At the r²SCAN level, the (010) face of orthorhombic Cu₂GeTe₃ (copper germanium telluride) (Imm2, orthorhombic) (slab: large) shows a r²SCAN adsorption energy of H of 0.62 eV, a CH₃ adsorption energy (r2SCAN) of 1.22 eV and an E_ads(H) − E_ads(CH₃) (r²SCAN) of -0.60 eV. At the r²SCAN level, the (0001) face of rhombohedral YFe (R3̄m, rhombohedral) shows a r²SCAN adsorption energy of H of -0.847 eV, a CO adsorption energy (r2SCAN) of -2.18 eV and an E_ads(H) − E_ads(CO) (r²SCAN) of 1.33 eV. At the r²SCAN level, the (010) surface of Sc2ZrCo (Pnma) shows a r²SCAN adsorption energy of H of -1.20 eV, a r²SCAN adsorption energy of N of -2.80 eV and a r2SCAN adsorption energy of H relative to that of N of 1.60 eV. At the r²SCAN level, the (0001) face of rhombohedral MgZr₂N (R3̄m, rhombohedral) shows a r²SCAN adsorption energy of H of -1.51 eV. According to r²SCAN, Pd7Au5 (C2/m) (slab: large) has a r²SCAN adsorption energy of H of -0.72 eV, an OOH adsorption energy (r2SCAN) of 3.648 eV and an E_ads(H) − E_ads(OOH) (r²SCAN) of -4.37 eV. At the r²SCAN level, the (111) surface of WMn3Ni12 (Im-3m) (slab: large) shows a r²SCAN adsorption energy of H of -0.73 eV, a r²SCAN adsorption energy of Cl of -1.73 eV and a r2SCAN adsorption energy of H relative to that of Cl of 1.01 eV. According to r²SCAN, the (210) face of orthorhombic SrNi₁₀P₆ (Pnma, orthorhombic) has a r²SCAN adsorption energy of H of -0.688 eV. According to r²SCAN, the (112) face of tetragonal Ta₂Si (ditantalum silicide) (I4/mcm, tetragonal) has a r²SCAN adsorption energy of H of -1.35 eV, an OH adsorption energy (r2SCAN) of -2.497 eV and an E_ads(H) − E_ads(OH) (r²SCAN) of 1.15 eV.